the gas-phase dissociative electron attachment e⁻ + PtMe2(PMe3) → PtMe(PMe3) + CH3⁻ | ωB97M-V//ωB97X-D3(BJ) (remark: not checked against measurements) | thermochemical threshold energy at 0 K: 2.26 eV
the reactant complex of the gas-phase ligand exchange W((CH3)3CN)2(N(CH3)2)2 + AlH3 → WH((CH3)3CN)2(N(CH3)2) + AlH2(N(CH3)2), singlet | r2SCAN-D4//ωB97X-D3(BJ) (remark: not checked against measurements) | enthalpy at 298 K relative to the separated reactants: -147.8 kJ/mol
polar orthorhombic (Pca21) ZrO2 with La on 6.25% of the cation sites and compensating vacancies on 1.56% of the O sites, (001) film at +1% biaxial strain, one quasi-random Zr30La2O63 cell, uniform polarization reversal through the tetragonal structure | r2SCAN+rVV10 (remark: the tetragonal structure is distorted) | mean travel of the anions relative to the cations: 0.482 Å | effective charge of an anion over its travel: -1.93 e
amorphous multicomponent oxide with In, Ga and Zn cations in a mole ratio of 4:2:3, O atom (bonded to 3 In and 1 Zn; to 3 In without the defect; 3.03 Å from the defect) at an O vacancy with one H 3.7 Å away (charge -1; as H on metal; the missing O was bonded to 1 In, 1 Ga and 2 Zn; the metals nearest to the vacant site are Zn at 1.6 Å, In at 2.0 Å, In at 2.2 Å, Zn at 2.3 Å and Ga at 3.0 Å) | r²SCAN (remark: not checked against measurements; a learned potential made the glass; it may ionize in a larger cell; metals trap two of the electrons, and in HSE06 such forms are almost never as stable as charge +1; without the cell's charged background, about 0.2 eV higher per unit of positive charge; with the core hole its sign may differ) | initial-state O 1s binding-energy shift (relative to its element's mean in the defect-free film): 0.22 eV | initial-state O 1s binding-energy shift (relative to the same atom without the defect): 0.47 eV
RuCl2(CO)3* → RuCl2(CO)2* + CO* on Ru(0001) with 7.9 CO/nm² preadsorbed, simulation cell of 1.02 nm² in the surface plane | harmonic transition-state theory on RPBE//rev-vdW-DF2 (remark: may be too fast, as any rise to the separated fragments isn't counted) | log10 of the reaction probability per collision from the gas (300 °C, if the layer doesn't block it): -25.8
O_i point defect near the interface of a-HfO2 on a-In3GaZn2O8, 1.4 Å into the amorphous HfO2 from interface 2, bonded to 2 Hf + 1 O at charge 0, bonded to 2 Hf + 1 Zn at charge -2, Fermi level at the VBM of amorphous In3GaZn2O8, against O2 molecules | r²SCAN (remark: one site in one model; not checked against measurements) | formation energy (charge 0): 0.59 eV
interstitial Hf atom in amorphous hydrogenated silicon nitride, a-SiN:H, containing 20 at.% H, defect charge +2, energetically preferred site of each cell, arithmetic mean over cells | r²SCAN (remark: this method missed its lab check; the glass is a bond-switching model) | distance from Hf to its nearest atom: 1.93 Å
bare tetragonal SrTiO3(001), SrO-ended, ordered monolayer of the sulfonic acid C6H6O3S (R-SO3H → RSO3* + H*, R = phenyl, H* on a surface anion) | rev-vdW-DF2 (remark: this kind of calculation missed its lab check; at one density or more, includes a rearrangement of the surface) | packing density with the lowest energy per molecule (out of 2.2, 3.3 and 4.95): 2.20 molecules/nm²
amorphous In-Zn oxide (In:Zn = 5:1), In atom (bonded to 6 O; 3.86 Å from the defect) at an O vacancy (charge +2; the missing O was bonded to 3 In; nearest metals In at 2.2 Å, In at 2.4 Å, In at 2.7 Å, Zn at 2.9 Å and In at 3.4 Å) | LAK on r2SCAN geometries (remark: such values missed their lab check, which had only other elements; a learned potential made the glass) | quadrupole coupling C_Q of ¹¹⁵In: 193 MHz
bixbyite indium sesquioxide, Ru substitutional on In (RuIn), In site surrounded by 6 O atoms averaging 2.18 Å away, m_tot(q = +1) = 2 μB, m_tot(q = 0) = 1 μB | HSE06 | mass-weighted displacement ΔQ between the charge states (+1/0): 1.42 amu^½ Å | largest displacement of an atom between the charge states (+1/0): 0.13 Å
monoclinic zirconium oxide, Al-F pair (Al_Zr–F_i), charge -1, spin 1/2, about C1 symmetry, nucleus: Zr with 7 O at 2.09 to 2.29 Å and 1 F at 2.15 Å, 2.21 Å from the atom with the most spin | DD-PBE0 on HSE06 geometries (remark: this charge is never the stable one; the isotropic part is numerically unsure by about 3 MHz; the isotropic part lacks core polarization) | isotropic ⁹¹Zr hyperfine coupling a: 12.7 MHz
amorphous multicomponent oxide with In, Ga and Zn cations in a mole ratio of 1:3:6, O atom (bonded to 1 In and 3 Zn at 1.90 to 2.07 Å), defect-free, melt-quenched sample 7 | HSE06 on r2SCAN geometries (remark: such values missed their lab check; a learned potential made the glass) | quadrupole coupling C_Q of ¹⁷O: -1.35 MHz